r2SCAN meta-GGA gives CoGa4Rh3 [P4/mmm, No. 123] a total magnetic moment per atom of 0.1 μB/atom.
DFT (PBEsol) gives CuNi4Pt5 [P4/mmm, No. 123] a v_t (polycrystal) of 2.441 km/s and an elastic Debye temperature θ_D of 346.8 K.
DFT (PBEsol) predicts that the (110) NaO3 surface [Imm2, No. 44] (film 13.4 angstroms in thickness) has a calculated band gap E_g of 0.0 eV.
SevenNet-l3i5+D3(BJ) (machine-learned potential) gives a neutral O vacancy (next to 2 Ge and 1 Sc) in Sc4GeO8 [C2/m] (26-atom cell, from the pure elements) an E_f of 4.5 eV.
r2SCAN meta-GGA gives Cu2Pt3 [P-3m1, No. 164] a density of states N(E) averaged over approximately E_F ± 0.4 eV of 0.770 states/eV per atom.
HSE06 hybrid DFT gives Ba2S3SeZn2 [Pm, No. 6] a mixing enthalpy with respect to P42/m BaZnSe2 and P42/m BaZnS2 of 0.286 meV per atom.
PBE0 predicts that neutral interstitial H (H_i) in Cl6LiOs [C2/m, No. 12] (32-atom supercell) (remark: doubtful) has a calculated maximum bandgap in the neighbourhood of the Fermi energy of 1.086 eV.
WC predicts that Sc5Pd4Al [P4/mmm] has a calculated band gap E_g of 0.0 eV.
MS1 predicts that a (001) film of Ti3In (about 10 Å thick ({10-10} on the underlying hexagonal axes), with Ga for the outermost In) has a work function Φ of 4.0 eV.
r2SCAN meta-GGA predicts that the (100) GaHfV surface [P4/nmm, No. 129] (film 5.5 angstroms in thickness) has a density of states N(E) averaged over approximately E_F ± 0.2 eV of 1.127 states/eV per atom.
r2SCAN meta-GGA predicts that InSbSn [R3m, No. 160] has a cell parameter a of 4.286 angstrom and a c-axis lattice parameter of 33.75 angstrom.
LAK predicts that BLaS3 [P2_1/m, No. 11] has a m_h* (harmonic average over directions) of 0.595 m0.
r²SCAN+D3(BJ) gives the (110) surface of MnP-type IrSi [Pnma] (8.4 Å film) a density of states N(E) averaged over approximately E_F ± 0.2 eV of 0.438 states/eV per atom.
r2SCAN meta-GGA gives a neutral V-on-Sc antisite in ScV2Ga4 [I4/mmm] (28-atom cell) an avg. 1NN radial relaxation around the defect (+ outward, − inward) of -0.070 angstrom and a largest displacement of a host atom of 0.070 angstrom.
r2SCAN meta-GGA predicts that the (100) Cs2F5MoO surface [I4mm, No. 107] (film 6.4 angstroms in thickness) has an E_vac − E_VBM of 4.8 eV.
DFT (PBEsol) predicts that a (10-10) film of CsBr (about 13 Å thick, with Tl for the outermost Cs) has a mean nearest-neighbour distance of 3.409 angstrom, a thickness t measured between outermost atomic centres of 10.09 angstrom and a distance from a substituent to the closest unsubstituted atom of the slab of 3.268 angstrom.
rVV10 gives Zr replacing Ti (Zr_Ti) (site 1 of 2) in HfSe8Te2Ti4 [P-3m1, No. 164] (1 out of 12) a ΔE_sub of -0.6 eV.
DFT (PBEsol) gives NbVRh2In [I4mm] a mixing enthalpy with respect to I4/mmm V2Rh2In and I4/mmm Nb2Rh2In of 17.94 meV per atom.
DFT (PBEsol) gives Br4CsLi2Rb [Imm2, No. 44] a calculated band gap E_g of 4.2 eV.
r²SCAN+D3(BJ) gives Pt10SSe15Te4 [P1, No. 1] a cell parameter a of 7.570 angstrom, a cell length b of 8.422 angstrom and a c-axis lattice parameter of 11.11 angstrom.
vdW-DF-C09 gives Sc substituting for Ca (8-fold site) in Ca4MgAg5 [P4/mmm] (1 in 16) (remark: doubtful: it includes the strain energy of another functional's geometry) a ΔE_sub of 0.2 eV.
HSE06@PBE predicts that CdMg2Se4Te2Zn3 [Cm, No. 8] has a calculated band gap E_g of 1.5 eV.
DFT (PBEsol) predicts that the (010) Sc2Se3 surface [P2_1/m, No. 11] (film 9.5 angstroms in thickness) has a calculated minimum direct band gap of 1.213 eV. Experiment gives bulk Sc2Se3 (Fddd) a band gap of 2.13 eV.
r2SCAN meta-GGA gives Cr replacing Ti (Cr_Ti) in alpha-O3Ti2 (dopant: Cr, 25%) a spin polarization near E_F of 7.77 % and a net μ_spin per cell of 2.138 μB.